| Formula | Symmetry | System | Method | Remark | Result |
|---|---|---|---|---|---|
| monoclinic InAlSb2 | #8 | ε_biax = -1.5% in the (010) plane | PET-MAD-S 1.6 (machine-learned potential) | - | atomic volume 31.5 Å³ per atom |
| trigonal HfTiVN3 | #156 | - | r²SCAN | - | unit cell dimension a 3.069 Å; c-axis length 7.327 Å; ρ_calc 8.874 g/cm³; nearest-neighbor distance averaged over all atoms 2.134 Å |
| trigonal W2SSe3 | #156 | ε_biax = +1.5% in the (0001) plane | GFN1-xTB (tight binding) | - | theoretical energy gap 1.25 eV |
| orthorhombic NbSnSi4Ge6 | #21 | - | r²SCAN | doubtful | DOS within ~0.4 eV of EF 0.280 states/eV per atom |
| rhombohedral Sn2ZrTiO6 | #160 | - | HSE06 | - | theoretical energy gap 3.11 eV |
| cubic NiV2 | #225 | - | LDA | - | lowest q = 0 optical phonon frequency ν_opt (minus sign if imaginary) 231.2 cm^-1 |
| monoclinic CdMnS2 | #8 | uniaxial strain ε = -0.8% along [010] | GGA-PBEsol | - | net spin moment 0.00 μB per atom |
| rhombohedral Mg3ZnO4 | #166 | - | GGA-PBEsol | - | atomic volume 9.5 Å³ per atom |